Relaxed structures from a DFT study of Cd on Ga's site at the Ga core of the 90° Shockley partial in GaSb (F-43m)

They can include metastable forms and reference structures, such as a clean host or a free molecule. Learned potentials proposed many of the starting structures, and made any amorphous part.

The defect in the dipole's cell (CdGa287Sb288, charge -1), relaxed in r2SCAN:
576
Lattice="21.2393 -21.3152 0.0118 23.7565 21.3152 -0.032 0 0 17.3492" pbc="T T T"
Sb 22.119 -18.21 0.012
Ga 24.596 -17.311 0.01
Sb 24.489 -14.654 0.007
Sb 16.977 -14.641 0.011
Ga 19.487 -13.751 0.013
Ga 26.953 -13.714 0
Sb 11.885 -11.088 0.023
Sb 19.447 -11.089 0.01
Sb 26.92 -11.073 -0.002
Ga 21.956 -10.206 0.006
Sb 29.428 -7.561 -0.006
Sb 21.989 -7.546 0.007
Ga 24.495 -6.654 0.002
Ga 31.919 -6.701 0.016
Ga 9.275 -6.598 0.024
Ga 16.987 -6.645 0.002
Sb 31.968 -4.05 0.015
Sb 9.142 -3.958 0.037
Sb 17.114 -3.986 -0.003
Sb 24.617 -3.993 0.002
Ga 4.142 -3.104 0.02
Ga 19.657 -3.115 0.001
Ga 27.125 -3.094 -0.006
Sb 20.006 -0.465 0.002
Ga 1.231 0.446 0.034
Sb 22.848 3.1 -0.004
Sb 38.35 3.064 0.006
Sb 15.508 3.209 -0.006
Ga 17.982 4.043 -0.002
Ga 25.37 4.007 -0.004
Ga 40.849 4.016 -0.01
Sb 33.099 6.61 0.024
Sb 18.061 6.679 0.003
Sb 25.492 6.662 -0.002
Ga 28.013 7.542 0.003
Ga 35.63 7.533 -0.005
Ga 20.544 7.559 -0.004
Sb 20.571 10.207 0.001
Sb 28.052 10.201 0
Ga 15.607 11.044 0.024
Ga 23.057 11.106 -0.007
Ga 30.567 11.088 0.014
Sb 30.544 13.748 -0.001
Sb 23.021 13.762 -0.009
Ga 18.053 14.573 -0.015
Ga 25.513 14.656 -0.01
Sb 25.402 17.314 -0.017
Ga 20.401 18.182 -0.016
Sb 3.77 -0.446 0.095
Ga 8.57 0.483 0.066
Ga 33.073 3.917 0.07
Sb 15.583 13.681 0.067
Ga 34.467 -3.261 0.188
Ga 14.921 0.641 0.332
Sb 34.984 -0.681 0.694
Ga 12.609 0.665 1.297
Sb 37.622 -0.655 1.92
Sb 11.876 3.162 2.023
Sb 30.626 -11.097 2.142
Ga 13.214 -6.565 2.134
Sb 13.327 -3.914 2.089
Sb 31.104 -0.494 2.122
Ga 26.277 0.463 2.093
Ga 42.513 0.47 2.14
Ga 7.021 4.07 2.125
Ga 14.288 4.142 2.126
Ga 9.416 7.591 2.092
Ga 24.117 18.192 2.15
Sb 18.389 -18.195 2.179
Ga 20.88 -17.296 2.182
Sb 20.754 -14.644 2.177
Sb 28.185 -14.61 2.155
Ga 15.661 -13.795 2.18
Ga 23.248 -13.757 2.173
Sb 15.655 -11.109 2.173
Sb 23.204 -11.101 2.17
Ga 33.126 -10.288 2.158
Ga 18.179 -10.209 2.182
Ga 25.691 -10.201 2.171
Ga 10.627 -10.142 2.194
Sb 33.115 -7.662 2.164
Sb 18.218 -7.537 2.188
Sb 25.718 -7.549 2.169
Sb 10.648 -7.448 2.175
Ga 20.745 -6.659 2.179
Ga 28.211 -6.67 2.161
Sb 5.423 -3.969 2.214
Sb 20.875 -3.996 2.184
Sb 28.307 -4.014 2.162
Ga 38.004 -3.27 2.168
Ga 30.8 -3.152 2.186
Ga 15.896 -3.081 2.185
Ga 23.397 -3.094 2.167
Ga 7.926 -3.035 2.223
Sb 16.402 -0.45 2.24
Sb 23.728 -0.443 2.151
Ga 18.887 0.436 2.201
Sb 4.592 3.099 2.169
Sb 19.141 3.093 2.17
Sb 26.633 3.108 2.152
Ga 36.935 3.864 2.168
Ga 21.635 3.995 2.168
Ga 29.204 3.971 2.161
Sb 29.295 6.645 2.162
Sb 36.886 6.572 2.157
Sb 21.757 6.652 2.166
Sb 14.352 6.753 2.163
Ga 31.841 7.512 2.207
Ga 16.845 7.558 2.172
Ga 24.254 7.559 2.166
Sb 16.854 10.19 2.187
Sb 24.299 10.218 2.166
Sb 31.872 10.205 2.179
Ga 19.328 11.085 2.17
Ga 26.803 11.114 2.166
Sb 19.289 13.732 2.17
Sb 26.783 13.776 2.163
Ga 21.762 14.634 2.161
Ga 29.291 14.682 2.167
Sb 21.649 17.287 2.151
Sb 23.772 20.851 2.159
Ga 35.588 -6.816 2.276
Ga 5.083 0.453 2.25
Sb 34.287 3.013 2.292
Sb 35.562 -4.185 2.375
Sb 7.665 -0.36 2.397
Ga 33.549 0.448 2.609
Sb 12.657 -0.389 3.843
Ga 12.12 -2.997 4.237
Sb 41.226 -0.466 4.245
Ga 29.872 0.451 4.243
Ga 38.653 0.452 4.202
Ga 10.671 4.111 4.215
Sb 10.652 6.738 4.248
Sb 22.127 -18.206 4.35
Ga 24.604 -17.307 4.35
Sb 16.973 -14.655 4.343
Sb 24.482 -14.658 4.342
Ga 19.485 -13.764 4.344
Ga 26.958 -13.761 4.338
Sb 19.451 -11.104 4.342
Sb 26.907 -11.117 4.335
Ga 29.389 -10.251 4.317
Ga 14.407 -10.18 4.346
Ga 21.959 -10.217 4.339
Sb 21.995 -7.558 4.339
Sb 29.383 -7.619 4.328
Sb 14.432 -7.5 4.327
Ga 31.883 -6.849 4.332
Ga 24.495 -6.655 4.335
Sb 31.885 -4.231 4.329
Sb 24.616 -3.999 4.331
Sb 9.422 -3.781 4.345
Ga 27.117 -3.104 4.326
Sb 27.384 -0.45 4.303
Ga 1.246 0.456 4.329
Sb 15.431 3.091 4.271
Sb 22.865 3.104 4.332
Sb 38.319 3.096 4.32
Sb 8.205 3.227 4.317
Ga 17.915 3.976 4.332
Ga 25.39 4.008 4.323
Ga 40.844 4.002 4.307
Sb 18.031 6.632 4.339
Sb 25.513 6.672 4.327
Ga 20.518 7.527 4.333
Ga 35.629 7.513 4.337
Ga 13.127 7.594 4.331
Ga 28.037 7.565 4.326
Sb 13.118 10.218 4.338
Sb 20.556 10.18 4.333
Sb 28.089 10.237 4.328
Ga 23.041 11.09 4.335
Ga 30.613 11.151 4.336
Sb 23.007 13.745 4.332
Sb 30.625 13.838 4.328
Ga 18.052 14.594 4.348
Ga 25.497 14.638 4.329
Sb 25.368 17.293 4.328
Ga 20.407 18.198 4.316
Sb 11.885 -11.104 4.355
Ga 16.972 -6.619 4.363
Ga 9.397 -6.489 4.352
Sb 39.215 -4.073 4.362
Sb 17.095 -3.948 4.389
Ga 4.092 -3.121 4.363
Ga 19.651 -3.092 4.364
Sb 3.75 -0.46 4.351
Sb 19.989 -0.442 4.421
Ga 15.136 0.418 4.38
Ga 22.535 0.453 4.359
Sb 30.433 3.066 4.357
Sb 33.092 6.596 4.407
Ga 15.618 11.028 4.365
Sb 15.602 13.656 4.407
Ga 34.293 -3.287 4.54
Ga 33.055 3.901 4.467
Ga 8.781 0.653 4.672
Sb 33.804 -0.693 5.064
Ga 11.068 0.637 5.676
Sb 31.154 -0.666 6.261
Sb 37.664 -0.504 6.434
Ga 42.491 0.452 6.42
Sb 11.812 3.131 6.361
Ga 9.426 7.575 6.437
Sb 18.361 -18.21 6.512
Ga 20.859 -17.312 6.516
Sb 20.742 -14.656 6.516
Sb 28.187 -14.615 6.518
Ga 15.711 -13.755 6.516
Ga 23.238 -13.771 6.513
Sb 15.686 -11.09 6.505
Sb 23.194 -11.114 6.51
Sb 30.63 -11.103 6.484
Ga 33.117 -10.255 6.518
Ga 10.628 -10.16 6.524
Ga 18.205 -10.205 6.512
Ga 25.681 -10.216 6.501
Sb 25.702 -7.568 6.505
Sb 33.109 -7.628 6.529
Sb 10.638 -7.465 6.523
Sb 18.244 -7.544 6.51
Ga 20.766 -6.662 6.51
Ga 28.193 -6.706 6.498
Ga 13.18 -6.555 6.497
Sb 28.26 -4.063 6.5
Sb 5.432 -4 6.51
Sb 20.905 -4.004 6.512
Sb 13.225 -3.863 6.503
Ga 30.748 -3.268 6.477
Ga 37.96 -3.169 6.509
Ga 7.936 -3.055 6.498
Ga 23.423 -3.099 6.507
Sb 23.754 -0.45 6.515
Ga 26.259 0.481 6.494
Sb 4.596 3.111 6.507
Sb 19.12 3.087 6.505
Sb 26.616 3.124 6.503
Ga 14.297 3.994 6.457
Ga 21.629 3.985 6.497
Ga 29.166 4.01 6.496
Ga 37.04 3.991 6.527
Ga 7.044 4.063 6.515
Sb 14.325 6.646 6.48
Sb 21.753 6.646 6.501
Sb 29.28 6.673 6.506
Sb 36.952 6.658 6.503
Ga 16.811 7.518 6.508
Ga 24.256 7.546 6.497
Ga 31.818 7.551 6.542
Sb 16.839 10.161 6.531
Sb 24.3 10.206 6.499
Sb 31.862 10.231 6.516
Ga 19.321 11.054 6.503
Ga 26.806 11.098 6.498
Sb 19.296 13.7 6.501
Sb 26.777 13.759 6.494
Ga 21.759 14.64 6.498
Ga 29.285 14.656 6.491
Sb 21.648 17.298 6.493
Ga 24.118 18.203 6.495
Sb 23.797 20.866 6.464
Ga 35.595 -6.804 6.579
Sb 35.566 -4.173 6.648
Ga 15.821 -3.013 6.559
Sb 7.336 -0.438 6.606
Ga 4.856 0.447 6.554
Ga 18.668 0.444 6.579
Sb 34.519 3.064 6.636
Sb 16.064 -0.35 6.731
Ga 35.238 0.492 6.945
Sb 11.072 -0.413 8.197
Ga 30.138 0.455 8.543
Ga 29.41 -10.203 8.649
Sb 14.452 -7.52 8.644
Ga 11.719 -3.006 8.558
Sb 27.554 -0.452 8.595
Sb 41.381 -0.469 8.626
Ga 38.9 0.436 8.555
Sb 30.472 3.097 8.636
Ga 10.685 4.08 8.551
Sb 10.644 6.709 8.603
Ga 13.128 7.549 8.645
Sb 22.121 -18.211 8.686
Ga 24.597 -17.313 8.683
Sb 16.981 -14.651 8.686
Sb 24.489 -14.655 8.68
Ga 19.489 -13.757 8.688
Ga 26.954 -13.717 8.671
Sb 11.884 -11.092 8.698
Sb 19.454 -11.096 8.685
Sb 26.92 -11.075 8.671
Ga 14.412 -10.197 8.671
Ga 21.961 -10.211 8.68
Sb 21.997 -7.552 8.682
Sb 29.428 -7.559 8.667
Ga 24.501 -6.654 8.677
Ga 31.919 -6.701 8.69
Ga 9.312 -6.615 8.696
Ga 16.991 -6.649 8.677
Sb 31.968 -4.051 8.689
Sb 39.2 -4.104 8.655
Sb 9.215 -3.951 8.699
Sb 17.118 -3.988 8.671
Sb 24.631 -3.994 8.677
Ga 4.154 -3.104 8.696
Ga 19.667 -3.111 8.675
Ga 27.135 -3.094 8.668
Sb 20.008 -0.461 8.674
Ga 1.229 0.445 8.709
Ga 8.598 0.422 8.748
Ga 22.52 0.456 8.658
Sb 8.266 3.104 8.655
Sb 22.851 3.104 8.671
Sb 38.349 3.063 8.681
Sb 15.509 3.226 8.671
Ga 33.073 3.916 8.745
Ga 17.987 4.048 8.674
Ga 25.375 4.013 8.671
Ga 40.85 4.009 8.665
Sb 33.098 6.609 8.699
Sb 18.062 6.682 8.678
Sb 25.498 6.669 8.673
Ga 35.63 7.528 8.67
Ga 20.545 7.561 8.671
Ga 28.02 7.552 8.677
Sb 13.122 10.178 8.655
Sb 20.572 10.208 8.676
Sb 28.064 10.215 8.674
Ga 15.605 11.041 8.699
Ga 23.059 11.108 8.667
Ga 30.583 11.104 8.689
Sb 15.581 13.679 8.741
Sb 23.023 13.763 8.666
Sb 30.56 13.773 8.673
Ga 18.051 14.571 8.66
Ga 25.516 14.657 8.664
Sb 25.411 17.314 8.658
Ga 20.393 18.181 8.66
Sb 3.771 -0.449 8.772
Ga 34.466 -3.261 8.863
Ga 14.94 0.665 9.015
Sb 34.983 -0.682 9.369
Ga 12.652 0.65 10.027
Sb 37.621 -0.655 10.595
Sb 13.236 -3.859 10.668
Sb 11.871 3.151 10.695
Sb 28.186 -14.618 10.821
Ga 23.248 -13.758 10.846
Sb 15.661 -11.121 10.841
Sb 23.206 -11.103 10.845
Sb 30.623 -11.091 10.812
Ga 33.125 -10.288 10.832
Ga 25.693 -10.201 10.843
Sb 33.114 -7.662 10.838
Sb 25.72 -7.549 10.844
Ga 20.751 -6.662 10.849
Ga 28.213 -6.67 10.836
Ga 13.185 -6.548 10.774
Sb 20.892 -3.999 10.848
Sb 28.31 -4.014 10.839
Ga 38.001 -3.27 10.843
Ga 15.869 -3.052 10.818
Ga 23.41 -3.093 10.837
Sb 31.104 -0.495 10.796
Sb 23.731 -0.442 10.823
Ga 26.28 0.464 10.766
Ga 42.51 0.468 10.814
Sb 4.594 3.099 10.842
Sb 19.144 3.098 10.845
Sb 26.635 3.11 10.826
Ga 36.935 3.863 10.843
Ga 21.639 3.999 10.843
Ga 29.205 3.972 10.835
Ga 7.028 4.058 10.79
Ga 14.283 4.139 10.807
Sb 29.296 6.647 10.838
Sb 36.886 6.571 10.833
Sb 21.76 6.655 10.84
Sb 14.347 6.751 10.841
Ga 9.411 7.599 10.76
Ga 16.842 7.555 10.848
Ga 24.257 7.563 10.841
Sb 24.303 10.222 10.84
Ga 19.326 11.084 10.844
Ga 26.809 11.119 10.841
Sb 19.288 13.731 10.843
Sb 26.79 13.781 10.837
Ga 21.761 14.634 10.835
Ga 29.301 14.687 10.848
Sb 21.646 17.286 10.823
Ga 24.114 18.191 10.819
Sb 23.769 20.85 10.831
Sb 18.389 -18.197 10.854
Ga 20.879 -17.297 10.856
Sb 20.756 -14.645 10.852
Ga 15.664 -13.805 10.852
Ga 10.628 -10.154 10.873
Ga 18.184 -10.215 10.853
Sb 10.64 -7.457 10.863
Sb 18.224 -7.543 10.858
Sb 5.461 -3.963 10.876
Ga 30.802 -3.153 10.862
Ga 7.978 -3.023 10.927
Sb 16.408 -0.434 10.919
Ga 18.899 0.441 10.877
Ga 5.085 0.453 10.923
Ga 31.841 7.512 10.882
Sb 16.852 10.188 10.862
Sb 31.871 10.207 10.857
Ga 35.587 -6.816 10.95
Sb 34.287 3.012 10.967
Sb 35.559 -4.185 11.051
Sb 7.675 -0.356 11.089
Ga 33.549 0.447 11.285
Sb 12.654 -0.381 12.562
Ga 12.123 -2.995 12.906
Sb 41.226 -0.466 12.92
Ga 29.872 0.451 12.917
Ga 38.653 0.452 12.877
Ga 10.661 4.13 12.881
Sb 10.647 6.754 12.914
Sb 22.127 -18.205 13.023
Ga 24.603 -17.306 13.023
Sb 16.973 -14.655 13.018
Sb 24.482 -14.657 13.016
Ga 19.486 -13.764 13.018
Ga 26.958 -13.761 13.004
Sb 11.885 -11.101 13.035
Sb 19.452 -11.104 13.017
Sb 26.907 -11.116 13.007
Ga 29.389 -10.25 12.992
Ga 14.406 -10.173 12.995
Ga 21.96 -10.217 13.013
Sb 21.995 -7.558 13.014
Sb 29.383 -7.618 13.003
Sb 14.428 -7.49 12.968
Ga 31.883 -6.848 13.007
Ga 24.495 -6.656 13.009
Ga 16.97 -6.615 13.022
Ga 9.398 -6.485 13.047
Sb 31.884 -4.231 13.005
Sb 39.215 -4.073 13.037
Sb 24.616 -3.999 13.006
Sb 17.095 -3.945 13.018
Ga 4.099 -3.12 13.023
Ga 19.652 -3.092 13.008
Ga 27.118 -3.104 13.002
Sb 3.748 -0.459 13.021
Sb 27.384 -0.45 12.978
Ga 1.245 0.457 12.999
Ga 22.539 0.454 13.032
Sb 15.432 3.093 12.951
Sb 22.866 3.105 13.007
Sb 30.433 3.066 13.032
Sb 38.319 3.096 12.995
Sb 8.198 3.239 12.994
Ga 17.916 3.977 13.008
Ga 25.391 4.008 12.998
Ga 40.845 4.002 12.982
Sb 18.031 6.632 13.014
Sb 25.514 6.672 13.002
Ga 20.518 7.528 13.007
Ga 35.63 7.515 13.012
Ga 13.125 7.598 13.008
Ga 28.037 7.566 13.002
Sb 13.118 10.221 13.013
Sb 20.557 10.181 13.007
Sb 28.089 10.238 13.004
Ga 15.618 11.03 13.04
Ga 23.041 11.09 13.008
Ga 30.614 11.152 13.016
Sb 23.008 13.746 13.004
Sb 30.627 13.84 13.009
Ga 18.053 14.595 13.022
Ga 25.498 14.639 13.002
Sb 25.373 17.294 12.989
Ga 20.408 18.198 12.989
Sb 9.427 -3.778 13.061
Sb 19.995 -0.443 13.094
Ga 15.142 0.418 13.068
Ga 33.056 3.902 13.142
Sb 33.092 6.597 13.082
Sb 15.603 13.657 13.081
Ga 34.292 -3.287 13.217
Ga 8.794 0.672 13.359
Sb 33.804 -0.693 13.74
Ga 11.066 0.685 14.386
Sb 31.153 -0.666 14.936
Sb 11.815 3.175 15.021
Ga 13.203 -6.547 15.145
Sb 13.303 -3.887 15.103
Sb 37.666 -0.503 15.11
Ga 42.493 0.453 15.095
Ga 14.304 4.007 15.135
Ga 9.427 7.578 15.113
Sb 23.799 20.867 15.137
Sb 18.361 -18.208 15.188
Ga 20.86 -17.31 15.191
Sb 20.742 -14.654 15.191
Sb 28.183 -14.599 15.189
Ga 23.238 -13.769 15.188
Ga 15.709 -13.743 15.186
Sb 15.679 -11.075 15.17
Sb 23.192 -11.112 15.186
Sb 30.63 -11.1 15.159
Ga 33.117 -10.252 15.194
Ga 18.2 -10.198 15.183
Ga 25.68 -10.217 15.175
Ga 10.628 -10.143 15.203
Sb 25.7 -7.568 15.18
Sb 33.11 -7.625 15.204
Sb 18.236 -7.537 15.179
Sb 10.647 -7.448 15.214
Ga 20.759 -6.658 15.18
Ga 28.192 -6.708 15.174
Sb 28.257 -4.064 15.178
Sb 5.407 -4.001 15.176
Sb 20.889 -4.001 15.176
Ga 30.745 -3.268 15.153
Ga 37.963 -3.168 15.185
Ga 7.899 -3.057 15.208
Ga 23.411 -3.1 15.177
Ga 15.848 -3.036 15.194
Sb 23.752 -0.451 15.19
Ga 4.855 0.45 15.223
Ga 26.258 0.48 15.168
Sb 4.591 3.113 15.181
Sb 19.12 3.083 15.18
Sb 26.615 3.123 15.178
Ga 21.628 3.983 15.172
Ga 29.166 4.01 15.171
Ga 37.041 3.993 15.202
Ga 7.031 4.085 15.185
Sb 21.752 6.644 15.175
Sb 14.331 6.655 15.156
Sb 29.28 6.673 15.181
Sb 36.953 6.66 15.178
Ga 16.815 7.524 15.183
Ga 24.254 7.544 15.171
Ga 31.819 7.553 15.217
Sb 16.842 10.166 15.206
Sb 24.297 10.204 15.173
Sb 31.864 10.233 15.194
Ga 19.324 11.057 15.177
Ga 26.802 11.096 15.172
Sb 19.298 13.703 15.175
Sb 26.773 13.757 15.168
Ga 21.761 14.642 15.171
Ga 29.278 14.655 15.171
Sb 21.653 17.3 15.163
Ga 24.124 18.205 15.162
Ga 35.596 -6.803 15.254
Sb 35.568 -4.172 15.323
Sb 7.328 -0.428 15.279
Ga 18.669 0.44 15.253
Sb 34.52 3.065 15.311
Sb 16.076 -0.37 15.405
Ga 35.239 0.493 15.62
Sb 10.99 -0.352 16.857
Ga 38.903 0.437 17.23
Ga 30.136 0.454 17.219
Ga 10.683 4.083 17.226
Ga 14.412 -10.185 17.343
Ga 29.412 -10.206 17.327
Sb 14.449 -7.513 17.317
Sb 39.206 -4.102 17.329
Cd 11.767 -3.017 17.271
Sb 27.551 -0.453 17.27
Sb 41.385 -0.468 17.301
Ga 22.516 0.453 17.333
Sb 8.246 3.145 17.329
Sb 30.471 3.096 17.311
Sb 10.645 6.713 17.278
Ga 13.129 7.553 17.32
Sb 13.124 10.181 17.33
